DFT results

Q: What does r2SCAN+rVV10 give for a loss peak (mostly the O-H stretch of weakly hydrogen-bonded OH bonded to Si; the higher in wavenumber of 2 such) in the infrared difference spectrum (after less before, reacting groups only, field normal to the surface, 20 cm-1 line width) of the step O-HfCl3* + NH3 → O-HfCl2(NH2)* + HCl (earlier: HfCl4 binds at O-H and loses Cl as HCl) on OH-terminated α-cristobalite SiO2(101) with 4.9 single Si-OH groups per nm² (1.6 nm² cell) (remark: such values missed their lab check in r2SCAN+rVV10; the product may have lower forms)?
A: The harmonic wavenumber is 3783 1/cm.

Q: What does B2GP-PLYP-D3(BJ)//ωB97X-D3(BJ) give for the electron-induced cleavage of a free ZnH(OH) molecule into neutral ZnH, the OH⁺ fragment ion and 2 outgoing electrons (remark: not checked against measurements)?
A: The thermodynamic threshold (T = 0 K) is 17.28 eV.

Q: What does r2SCAN+rVV10 give for polar orthorhombic (Pca21) ZrO2 with Sr on 3.12% of the cation sites and compensating vacancies on 1.56% of the O sites ((001) film at +3% biaxial strain, one quasi-random Zr31SrO63 cell, uniform polarization reversal with the polar and spacer layers swapping roles) (remark: this method missed its lab check; the path passes a structure below both polar states; real films switch at far lower fields)?
A: The intrinsic coercive field from the maximum slope of the switching path, forward is 22.9 MV/cm and the intrinsic coercive field from the maximum slope of the switching path, backward is 20.1 MV/cm.

Task: estimate the CCSD(T)//ωB97X-D3(BJ) result for the reaction SFBr(g) → SF(g) + Br(g) (remark: not checked against measurements).
Answer: energy required to break the bond at T = 0 K 2.23 eV

Q: What does PBE0-D3(BJ)//ωB97X-D3(BJ) give for gaseous CoH2F (name: fluorodihydridocobalt) (remark: not checked against measurements; a structure keeps a stray imaginary mode; not a one-electron transition, so may not be a spectrum's first strong band)?
A: The vertical detachment energy of the anion is 3.20 eV.

Task: estimate the r2SCAN on r2SCAN+rVV10 geometries result for intact adsorbed acetylacetone (enol) on clean α-Al2O3(0001) slab (coverage 0.73 per nm²) (remark: at best metastable, as a reacted form is lower).
Answer: adsorbate-induced vacuum level shift relative to the adsorbate-free surface -0.82 eV

Task: estimate the r2SCAN-D4//ωB97X-D3(BJ) result for gaseous Ru(OH)2 (name: dihydroxoruthenium).
Answer: E_el(S = 1) − E_el(S = 2) 0.58 eV

Q: What does transition-state theory on rev-vdW-DF2//r2SCAN+rVV10 give for MoO2Cl2 adsorbed on a full inhibitor layer of trimethoxy(propyl)silane (bound by Si(nPr)(OMe)3 → SiC5H13O2* + CH2O* + ½ H2; 2.0 per nm²) on bare W(110) (1.48 nm² cell) (remark: not checked against measurements; the adsorbed precursor is ionized, so this holds only at about one per cell; the reference layer relaxed to a lower form; with estimated vibrations)?
A: The activation energy for molecular desorption from the Arrhenius equation at 400 °C is 0.90 eV, the log10[k_des,mol (s⁻¹)] at 250 °C is 7.7, the log10[k_des,mol (s⁻¹)] at 400 °C is 9.7 and the log10[k_des,mol (s⁻¹)] at 550 °C is 10.9.

Q: What does r2SCAN+rVV10 give for wurtzite GaN doped with 16.7% Gd on the cation sites ((0001) film at +2% biaxial strain, one quasi-random Ga40Gd8N48 cell) (remark: not checked against measurements)?
A: The lattice parameter a is 3.356 angstrom and the lattice constant c is 5.186 angstrom.

Q: What does ωB97M-V//ωB97X-D3(BJ) give for the gas-phase dissociative ionization e⁻ + MoOCl(NEtMe) → MoCl(NEtMe)⁺ (rearranged) + O + 2 e⁻ (remark: not checked against measurements; a ground state's spin is unsure)?
A: The thermodynamic threshold (T = 0 K) is 13.14 eV.

Q: What does r2SCAN+rVV10 give for the reaction Hhfac → hfac* + H* (by O-H scission, opening one of the surface's Si-N bonds; Hhfac = hexafluoroacetylacetone (enol)) on amorphous Si3N4 with 4.3×10¹⁴ cm⁻² NH2 and 4.3×10¹⁴ cm⁻² NH (1.16 nm² cell) (remark: one patch of a glass that a learned potential made; the slab has a lower form)?
A: The d_TS(H–N) of the bond formed in the reaction is 1.01 angstrom, the d_TS(O–Si) of the bond formed in the reaction is 1.75 angstrom, the O–H separation at the saddle point for the bond that breaks is 2.01 angstrom, the N–Si separation at the saddle point for the bond that breaks is 2.65 angstrom and the lower limit on the imaginary-mode wavenumber at the TS is 122 1/cm.

Task: estimate the transition-state theory on rev-vdW-DF2//r2SCAN+rVV10 result for the reaction MoO2Cl2 → MoOCl2* + O* at a full inhibitor layer of methanethiol (bound by MeSH → CH3S* + ½ H2; 7.8 per nm²) on bare Mo(110) (1.54 nm² cell, gas at 10 Pa) (remark: not checked against measurements; from a constrained structure, not a true saddle; the top may be a constrained point on the way into the layer; with estimated vibrations).
Answer: log10 k_r (reverse reaction, k_r in s⁻¹) at 400 °C 4.8